With r²SCAN+rVV10, we obtain for the reaction Si-H* + HfCp2Cl2 → Si-Hf(C5H5)Cl2* + CpH (HfCp2Cl2 = dichlorobis(cyclopentadienyl)hafnium) on Si(100)-(2×1):H with one H per dimer atom (supercell area of 1.18 nm²) a d_TS(H–C) of the bond formed in the reaction of 1.30 Å, a d_TS(Hf–Si) of the bond formed in the reaction of 2.96 Å, a Si–H separation at the saddle point for the bond that breaks of 2.26 Å and a lower bound on the saddle-point imaginary frequency of 244 cm⁻¹.
Calculations on the reaction O-H* + HfCpCl3 → O-HfCl3* + CpH (HfCpCl3 = trichloro(cyclopentadienyl)hafnium) on β-Si3N4(0001) with 6.0 OH and 6.0 NH per nm² (1.50 nm² cell) with r²SCAN+rVV10 (remark: the slab has a lower form) yield a d_TS(H–C) of the bond formed in the reaction of 1.31 Å, a d_TS(Hf–O) of the bond formed in the reaction of 2.12 Å, an O–H separation at the saddle point for the bond that breaks of 1.40 Å and a lower bound on the saddle-point imaginary frequency of 939 cm⁻¹.
Calculations on the reaction O-H* + MgCp2 → O-Mg(C5H5)* + CpH (first ligand exchange) on hydroxylated MgO(111), 13.1 bridging OH/nm² (surface supercell of 0.91 nm²) with r²SCAN+rVV10 (remark: crowded by its periodic images) yield a transition-state interatomic distance of the H–C bond made in the reaction of 1.32 Å, a transition-state interatomic distance of the Mg–O bond made in the reaction of 1.97 Å, a transition-state interatomic distance of the O–H bond broken in the reaction of 1.39 Å, a TS bond length r(Mg–C), shortest of 5 bonds broken in the reaction of 2.96 Å, a TS bond length r(Mg–C), longest of 5 bonds broken in the reaction of 3.68 Å and a minimum possible magnitude of the imaginary frequency at the saddle point of 823 cm⁻¹.
With r²SCAN+rVV10, we obtain for the reaction O-H* + AlMe2Cl → O-AlMeCl* + CH4 (first ligand exchange) on hydroxylated m-HfO₂(001) with 7.6 bridging OH groups per nm² (surface supercell of 1.06 nm²) a transition-state interatomic distance of the H–C bond made in the reaction of 1.48 Å, a transition-state interatomic distance of the Al–O bond made in the reaction of 1.86 Å, a transition-state interatomic distance of the O–H bond broken in the reaction of 1.16 Å, a transition-state interatomic distance of the Al–C bond broken in the reaction of 2.15 Å and a minimum possible magnitude of the imaginary frequency at the saddle point of 717 cm⁻¹.
With r²SCAN+rVV10, we obtain for the reaction O-H* + AlMe3 → O-AlMe2* + CH4 (first ligand exchange) on OH-terminated α-cristobalite SiO₂(101), 4.9 single SiOH/nm² (surface supercell of 1.63 nm²) a transition-state interatomic distance of the H–C bond made in the reaction of 1.56 Å, a transition-state interatomic distance of the Al–O bond made in the reaction of 1.89 Å, a transition-state interatomic distance of the O–H bond broken in the reaction of 1.13 Å, a transition-state interatomic distance of the Al–C bond broken in the reaction of 2.09 Å and a minimum possible magnitude of the imaginary frequency at the saddle point of 908 cm⁻¹.
Calculations on the reaction O-ZnEt* + H2O → O-Zn(OH)* + C2H6 (co-reactant's ligand exchange; following O-H* + ZnEt2 → O-ZnEt* + C2H6; the grafted Zn is bonded to one O and two OH of the surface) on hydroxylated β-Ga2O3(010), with 5.8 terminal OH and 5.8 bridging OH per nm² (1.37 nm² cell) with r²SCAN+rVV10 yield a transition-state interatomic distance of the H–C bond made in the reaction of 1.41 Å, a transition-state interatomic distance of the Zn–O bond made in the reaction of 2.71 Å, a transition-state interatomic distance of the O–H bond broken in the reaction of 1.27 Å, a transition-state interatomic distance of the Zn–C bond broken in the reaction of 2.08 Å and a minimum possible magnitude of the imaginary frequency at the saddle point of 1080 cm⁻¹.
Calculations on the reaction C5H14NSi* + NH3 → SiMe3(NMe2) + NH2* at a full inhibitor layer of (dimethylamino)trimethylsilane (bound by SiMe3(NMe2) → SiC5H14N* + ½ H2; 2.0 per nm²) on bare W(110) (1.48 nm² cell) with r²SCAN+rVV10 yield a d_TS(H–C) of the bond formed in the reaction of 1.43 Å, a N–H separation at the saddle point for the bond that breaks of 1.37 Å, a shorter of the two scissile carbon–tungsten bond distances at the transition state of 2.48 Å, a carbon–tungsten distance in the transition state for the longer of the two such bonds broken in the reaction of 2.68 Å, a N–W separation at the saddle point for the bond that breaks of 2.50 Å and a lower bound on the saddle-point imaginary frequency of 1243 cm⁻¹.
Calculations on the reaction O-H* + GaEt3 → O-GaEt2* + C2H6 (first ligand exchange) on bixbyite-structure In₂O₃(111) surface hydroxylated with 3.4 bridge-bonded OH per nm² (surface supercell of 1.78 nm²) with r²SCAN+rVV10 yield a transition-state interatomic distance of the H–C bond made in the reaction of 1.37 Å, a transition-state interatomic distance of the Ga–O bond made in the reaction of 3.15 Å, a transition-state interatomic distance of the O–H bond broken in the reaction of 1.29 Å, a transition-state interatomic distance of the Ga–C bond broken in the reaction of 2.29 Å and a minimum possible magnitude of the imaginary frequency at the saddle point of 1143 cm⁻¹.